Computed values

* monoclinic hafnium oxide (No. 14), complex of a substitutional La impurity at the Hf site and an O vacancy, charge -2, spin 1/2, on the O site with 3 Hf at a mean 2.08 Å, about C1 symmetry, nucleus: Hf with 7 O at 2.10 to 2.24 Å, 3.27 Å from the atom with the most spin: PBEsol on HSE06 geometries (remark: hardly checked against measurements for such a metal; the orbital term is left out, and may be large; the isotropic part lacks core polarization) A_iso(¹⁷⁷Hf) -6.93 MHz, b(¹⁷⁷Hf) in A∥ = a + 2b 4.01 MHz